Computed values

compound & space group & system & functional & result \\
\hline
TiHf$_3$O$_8$ & No. 12 & lattice fixed to that of Hf$_3$ZrO$_8$ & HSE06+BSE & exciton binding energy (lowest direct state) 0.701 eV; refractive index at 589 nm including excitonic effects 2.238 \\
AlScYN$_3$ & No. 156 & under uniaxial strain of +0.8% in the [1-100] direction & LAK & energy difference ΔE with respect to the unstrained lattice 0.605 meV per atom; stress along the uniaxial loading direction (positive for tension) 2.016 GPa \\
Sc$_2$TeSe & No. 166 & - & GGA-PBEsol & lowest zone-center optical phonon frequency (negative if imaginary) 122.8 cm-1; e-ph resistivity at room temperature (I ∥ ab) 42.39 micro-ohm cm; 300 K lattice-scattering resistivity along c 137.4 micro-ohm cm; EPC constant λ 0.412; electron mean free path at room temperature 4.268 nm \\
Mg$_2$Pb$_5$S$_5$Se$_2$ & No. 160 & - & LC-ωPBE+SOC & computed E$_g$^dir 4.309 eV \\